First-principles data

C$_{12}$H$_{14}$N$_2$O$_2$S (P2$_1$)
functional: r²SCAN+rVV10 shifted to the HSE06 gap
onset of direct absorption at 1 per μm: 4.83 eV
computed onset above band gap: 0.14 eV
onset of direct absorption at 10 per μm: 5.15 eV
direct absorption at 589 nm: 0.00 per μm
efficiency of an ideal solar cell 0.5 μm thick by direct absorption: 0.0 %

HfTeSe$_4$ (C2/m)
functional: r²SCAN+rVV10 shifted to the HSE06 gap
computed onset above band gap: 0.21 eV
onset of direct absorption at 10 per μm: 1.66 eV
direct absorption at 589 nm: 41 per μm
efficiency of an ideal solar cell 0.5 μm thick by direct absorption: 26.7 %

GaSn$_2$Sb (I$\bar{4}$2d)
functional: r²SCAN+rVV10
states at the Fermi level per eV per atom of its element (Ga 4s): 0.00
states at the Fermi level per eV per atom of its element (Ga 4p): 0.008
states at the Fermi level per eV per atom of its element (Sn 5s): 0.00
states at the Fermi level per eV per atom of its element (Sn 5p): 0.006
states at the Fermi level per eV per atom of its element (Sb 5s): 0.00
states at the Fermi level per eV per atom of its element (Sb 5p): 0.009

stannite Cu$_2$MnGeSe$_4$
functional: r²SCAN shifted to the HSE06 gap
refractive index at 589 nm (across c): 3.25
refractive index at 589 nm (along c): 3.69

Fr$_3$Sr$_2$F$_7$ (I4/mmm)
functional: r²SCAN
electrons per atom (filled shells, F 2p): 5.8
band centre from the valence band top (filled shells, F 2p): -0.71 eV

Fe$_3$F$_8$·2H$_2$O (P$\bar{1}$)
functional: r²SCAN+U
electrons per atom (filled shells, F 2p): 5.7
band centre from the valence band top (filled shells, F 2p): -5.38 eV

Ca2AgGe3 (Fddd)
functional: r²SCAN
plasma frequency: 1.42 eV
rms Fermi velocity: 3.06 ×10⁵ m/s
resistivity times mean free path: 80.2 ×10⁻¹⁶ Ω m²
lowest plasma frequency: 1.28 eV
highest plasma frequency: 1.52 eV
resistivity times mean free path along best axis: 74.1 ×10⁻¹⁶ Ω m²

CaMg$_4$Ag$_5$ (P4/mmm)
functional: r²SCAN
energy of formation: -0.2 eV/atom